Calculated properties

Task: estimate the r2SCAN+SOC result for the point defect Ag_Al in β1-AlCu₃ (Fm3̄m) (1 in 8) (remark: doubtful).
Answer: substitutional energy 1.27 eV

Q: What does MS0 give for B₄HfN₄Sn₇ (Cm) (remark: doubtful: it includes the strain energy of another functional's geometry)?
A: The E_f is 0.24 eV atom⁻¹.

Q: What does HSE06+D3(BJ) give for Sb substituting for Te (next to 1 Ti and 2 Zr) in HfZr2TiTe8 (P2/m) (1 in 16)?
A: The density of states within about 0.4 eV of the Fermi energy is 0.194 states/eV per atom.

Q: What does DFT (PBEsol) give for the (311) surface of Cu2O (Pn-3m) (7.6 Å film)?
A: The surface energy σ is 1.19 J/m².

Q: What does r2SCAN+SOC give for the point defect Ti_Si× (next to 4 Si, 2 Ta and 2 Ti) in Si₈Ta₂TiZr (Amm2) (36-atom cell, from the pure elements) (remark: doubtful: it includes the strain energy of another functional's geometry)?
A: The E_f is 0.36 eV.

Task: estimate the SevenNet-0 (machine-learned potential) result for AlPd₂Y₂ (P4/mbm).
Answer: Voigt–Reuss–Hill shear modulus 17.91 GPa, Young's modulus (Voigt–Reuss–Hill average) 50.24 GPa, elastic stiffness constant C11 103.5 GPa, elastic stiffness constant C12 76.42 GPa, elastic stiffness constant C13 79.06 GPa and elastic stiffness constant C33 96.30 GPa

Q: What does DFT (PBEsol) give for MgPtIn4 (I4/mcm) (remark: without LO-TO splitting)?
A: The highest optical phonon frequency at Γ is 283 cm-1.

Q: What does hybrid DFT (HSE06) give for Cd₃SeTe₂ (Cc)?
A: The E_f is -0.65 eV atom⁻¹.

Task: estimate the hybrid DFT (HSE06) result for Au₅In₃ (Cmcm).
Answer: density of states within about 0.4 eV of the Fermi energy 0.286 states/eV per atom

Task: estimate the PET-MAD-S 1.6 (machine-learned potential) result for ordered RaI₀.₅Br₃.₅ (P1).
Answer: θD from the mean sound velocity 116.6 K

Task: estimate the PET-MAD-S 1.6 (machine-learned potential) result for the Au₃Cu (110) surface (Pmmm) (6.1 Å film).
Answer: surface energy σ 1.19 J/m²

Task: estimate the hybrid DFT (HSE06) result for the AsLi₃ (0001) surface (P6₃/mmc) (3.9 Å film).
Answer: IP 3.25 eV

Q: What does MACE-MPA-0 (machine-learned potential) give for BaCaP₂Sn (Cmc2₁)?
A: The V/N is 28.7 Å^3/atom.

Q: What does DFT (PBEsol) give for the point defect Au_Ir in IrLaSr (P2₁/m) (1 in 8)?
A: The density of states within about 0.4 eV of the Fermi energy is 0.621 states/eV per atom.

Q: What does DFT (PBEsol) give for the Ge₂Ru₃Sc₃Si (101̄0) surface (P6̄2m) (6.0 Å film)?
A: The E_vac − EF is 3.95 eV.

Task: estimate the DFT (r2SCAN) result for CoFe₅PdPt₃ (Pmm2).
Answer: density ρ 12.71 g/cm^3, average nearest-neighbor distance 2.595 angstrom, lattice constant a 2.744 angstrom, unit cell dimension b 3.590 angstrom, lattice parameter c 13.65 angstrom and average bond length from Pt to its 12 closest atoms 2.686 angstrom

Q: What does DFT (PBEsol) give for In₆Ni (P4/mmm)?
A: The V/N is 22.8 Å^3/atom.

Task: estimate the SOGGA result for the Ga₄NP₂Sb (112̄0) surface (P3m1) (9.5 Å film) (remark: doubtful: it includes the strain energy of another functional's geometry).
Answer: surface energy σ 0.13 J/m²

Task: estimate the DFT (LDA) result for the point defect Pt_Ge in chalcopyrite GeMgP₂ (1 in 8) (remark: doubtful: it includes the strain energy of another functional's geometry).
Answer: substitutional energy 1.22 eV

Task: estimate the DFT (r2SCAN) result for the Al₆Cu₃Mn (112̄0) surface (P3m1) (4.1 Å film).
Answer: average nearest-neighbor distance 2.474 angstrom, geometric slab thickness excluding atomic radii 2.497 angstrom and minimum nearest-neighbour distance 2.436 angstrom

Q: What does DFT (r2SCAN) give for a neutral In vacancy (site 1 of 2) in Pd15AuIn4 (P4/mmm) (40-atom cell)?
A: The average outward breathing displacement of the defect's nearest neighbours is -0.052 angstrom and the largest host-atom relaxation distance is 0.105 angstrom.

Q: What does DFT (PBEsol) give for BaRh3Zn2 (P6/mmm)?
A: The V/N is 17.6 Å^3/atom.

Task: estimate the hybrid DFT (HSE06) result for Sb₄Ta₅ (I4/m).
Answer: density of states within about 0.4 eV of the Fermi energy 0.320 states/eV per atom

Task: estimate the DFT (PBEsol) result for the point defect Mn_Rh in O₆RhSr₃Y (R3̄c) (1 in 4).
Answer: net spin magnetisation per cell 4 μB and maximum local spin moment 3.243 μB